Q: What does DFT-PBEsol give for Ag3Sb (Pmmn) (+0.75% biaxial strain in the (010) plane)?
A: The D(E) averaged from about 0.2 eV below to about 0.2 eV above E<sub>F</sub> is 0.228 states/eV per atom, the strain energy per atom is 0.809 meV/atom and the average in-plane normal stress (+ tensile, − compressive) is 0.941 GPa.

Q: What does DFT-PBEsol give for the potassium iridium selenide KIrSe<sub>2</sub> (P-3m1)?
A: The electron band mass is 0.35 m₀.